Task: estimate the SevenNet-l3i5 (machine-learned potential) result for PdIr3Co12 (P-6m2).
Answer: VRH shear modulus G 74.62 GPa, Hill Young's modulus EH 200.2 GPa, single-crystal elastic constant C11 326.5 GPa, single-crystal elastic constant C12 194.6 GPa, single-crystal elastic constant C13 118.8 GPa and single-crystal elastic constant C33 380.2 GPa

Q: What does PBEsol give for a germanium dopant on an aluminum site (next to 3 As and 1 P) in Al2PAs (R3m) (biaxial ε∥ = +0.5% in (0001) ({111} in cubic indices), 1/14 substitution)?
A: The computed max. energy gap near EF is 1.305 eV and the computed energy of the lowest unoccupied state relative to the highest occupied state is 0.000 eV.